Calculated properties

the gas-phase protolysis Al(C2H5)(OH)2 + H2O → Al(OH)3 + C2H6 | ωB97X-D3(BJ) | length of the newly formed Al–O bond in the first product 1.69 Å | Mayer bond order (MBO) of the newly formed Al–O bond in the first product 1.23 | Al Hirshfeld charge (first product) 0.72 e | interatomic distance R(H-C) of the newly created bond in the second product 1.10 Å | Mayer bond order of the new H-C bond in the second product 0.98
(Gd, H) co-doped anatase TiO2 (1 Gd_Ti + 1 H_i in 16 f.u.), lowest arrangement found, stress-free, space group Pm, the ideal anatase cell's axes a ≤ b, single domain at 0 K and fixed strain | PBEsol (remark: the same calculation in r2SCAN+rVV10 missed its lab check; functionals disagree on whether it's polar) | differential permittivity along a averaged over fields from −1 to +1 MV/cm 60.2 | field-induced polarization along a at 1 MV/cm 5.24 μC/cm2 | energy storage density at 1 MV/cm along the a axis 2.56 J/cm³
zero-bias MIM junction of FE ZrO2(001) (Pca2_1) with W(110) on both sides, 8 cation planes thick, bcc W strained to fit the film, abrupt single-domain model, polarization counted from cubic fluorite, with 1 O removed for each outermost cation at its top interface, polarized toward the top interface | LDA on r²SCAN+rVV10 geometries (remark: not checked against measurements) | shift in the top-electrode electron injection barrier, referenced to the stoichiometric interface -1.23 eV
reaction Ru(acac)2(CO)2* + O* → Ru(acac)(CO)2* + CH3C(O)2CHC(CH3)O* on Ru(0001) precovered with 5.0 O per nm², 1.59 nm² cell, acac: acetylacetonate | harmonic transition-state theory on r²SCAN+rVV10//rev-vdW-DF2 (remark: the same calculation in rev-vdW-DF2 missed its lab check on clean surfaces' barriers; a lower path, on which other bonds change too, may exist; only an estimate, as no saddle converged; may be too fast, as any rise to the separated fragments isn't counted) | log10 of the forward rate coefficient in s⁻¹ per surface site at 200 °C, for unit coverages of the reactants -2.4 | log10 of the forward rate coefficient in s⁻¹ per surface site at 300 °C, for unit coverages of the reactants 0.4 | log10 of the forward rate coefficient in s⁻¹ per surface site at 400 °C, for unit coverages of the reactants 2.4
intermediate in the aqueous cleavage of the Si-Cl bond of Si(SiH3)3-Cl (a cluster model of silicon after a halogen's etch) by HF, 4 further explicit waters, etchant at 1 mol/L, associative path; at this point: adduct | ωB97M-V/SMD//B3LYP-D4 | bond order (Wiberg) of the Si–Cl linkage to the departing fragment 0.29 | intrinsic atomic orbital (IAO) charge on the Si center 0.43 e | leaving Cl atom charge (IAO) -0.68 e | Wiberg bond index of the newly formed Si–F bond 0.42
amorphous In-Ga-Zn oxide (In:Ga:Zn = 1:3:2), O atom (bonded to 1 In and 3 Zn; 3.84 Å from the defect) at interstitial H (charge -1; as a hydroxyl; nearest metals Ga at 2.3 Å, Zn at 2.5 Å, Zn at 3.0 Å, In at 3.2 Å and Zn at 3.4 Å) | HSE06 on r²SCAN geometries (remark: such values missed their lab check; a learned potential made the glass; metals trap two of the electrons, and in HSE06 such forms are almost never as stable as charge +1) | C_Q (e²qQ/h) of ¹⁷O -2.20 MHz
clean Si(001)-2x1 with its in-plane lattice constant changed by +1.5%, neutral Pb atom on Si's site, 2.44 nm² cell | r²SCAN+rVV10 (remark: this method missed its lab check) | E_seg(9→1), top layer, negative = favourable -1.66 eV | ΔE_seg (L9 → L2), <0 favourable -0.46 eV | segregation energy to the 3rd atomic layer from the 9th, between the dimer rows (negative = energetically favored) -0.45 eV | E(layer 4, between dimer rows) − E(layer 9) -0.33 eV | layer-9-to-layer-4 segregation energy, beneath-dimer-row position, negative values favour segregation 0.10 eV | E(layer 6) − E(layer 9) -0.03 eV
elementary step Si(CH3)3* + * → Si(CH3)2* + CH3* on Pt(111) | rev-vdW-DF2 (remark: not checked against measurements) | reaction energy with each species adsorbed separately -0.58 eV
non-crystalline TiO2, reaction Ti-O + CH3OH → Ti-OCH3 + H-O of one molecule with one Ti-O bond, at one 1.96 Å bond picked as typical, with the attacked Ti bonded to 6 O, and the leaving O to 3 Ti at angles of 99° and 102° to the bond, at the transition state | r²SCAN+rVV10 (remark: a learned potential made the glass; other bonds change too; the attacked bond doesn't fully break) | interatomic distance from the attacked Ti center to the leaving-group O 2.18 Å | Ti···O separation of the attacked centre and the guest molecule's O 1.96 Å | distance of the transferred hydrogen atom from the molecule's oxygen atom 1.53 Å | d(O_leaving–H_transferred) 1.01 Å
interstitial F at the Σ9 (221)[1-10] symmetric tilt grain boundary in fluorite CoSi2, one solute atom per 1.27 nm² | RPBE (remark: not checked against measurements; the two sides sheared, so it depends on the coverage; the fracture surfaces are metastable) | Rice-Wang embrittlement energy per solute atom, signed negative for embrittlers and positive for cohesion enhancers, solute not redistributed after cleavage -3.10 eV
rutile SnO2 [P42/mnm], Sc on Sn's site, charge +1, spin 1, about C2v symmetry, nucleus: Sn with 6 O at 2.06 to 2.08 Å, 3.61 Å from the atom with the most spin, mean of 4 alike | HSE06 (remark: the isotropic part lacks core polarization) | principal ¹¹⁹Sn hyperfine coupling constant of smallest magnitude 10.7 MHz | intermediate-magnitude principal component of the tin-119 hyperfine interaction 12.4 MHz | largest-magnitude principal value of the ¹¹⁹Sn hyperfine tensor 12.7 MHz
monoclinic Ga2O3, complex formed by Ga-site Si and Ga-site Ti (Si_{Ga}–Ti_{Ga}), charge +1, at a 4-fold site of Ga and a 6-fold site of Ga, Cs symmetry, local vibrational mode: the 2nd highest of 4, mainly a stretch of O-Si | PBEsol at r²SCAN's lattice (remark: its lab check passed, but had no case like this) | harmonic vibrational wavenumber 865 cm^-1
monoclinic HfO2 [P21/c], complex formed by Hf-site Lu and an O monovacancy (Lu_{Hf}–V_{O}), in its lowest form at each charge | DD-r²SCAN (remark: not checked against measurements) | defect relaxation volume in charge state -1 at EF = E_VBM 4.2 Å3 | defect relaxation volume in charge state -1 at EF = E_CBM 3.0 Å3 | strain derivative of the defect formation energy, dE_f/dε, for biaxial tension in the (001) plane, q = -1, EF at the VBM -111 meV/% | first derivative of the defect formation energy with respect to tensile strain, [100] uniaxial stress, q = -1, Fermi level pinned at the top of the valence band -68 meV/%
monoclinic (P21/c) HfO2 with Mg on 3.12% of the cation sites and Nb on 6.25% of the cation sites, stress-free, one quasi-random Hf29Nb2MgO64 cell | HSE06 | εr^S (static, mean) 18.0 | lowest principal clamped static permittivity ε^S 15.0 | intermediate principal static dielectric constant at constant strain 18.7 | largest principal static dielectric constant at fixed strain 20.4
baddeleyite (ZrO2), Zr-site Cr (Cr_{Zr}), charge 0, spin 1, about C1 symmetry, nucleus: O with 1 Cr at 1.80 Å and 2 Zr at 2.15 to 2.20 Å, 1.8 Å from the atom with the most spin | HSE06 | ¹⁷O principal hyperfine coupling constant (smallest in magnitude) -6.50 MHz | principal component of A(¹⁷O) with the second-largest magnitude 8.18 MHz | ¹⁷O A-tensor eigenvalue of largest magnitude 14.7 MHz | core contribution to the ¹⁷O Fermi contact term -2.65 MHz
single Y atom on free-standing monolayer 1H-MoSe2 with one Se of the top layer substituted by O | HSE06+rVV10 on r²SCAN+rVV10 geometries (remark: not checked against measurements; assumes that the spin changes freely) | through-sheet diffusion barrier from the deepest site 2.76 eV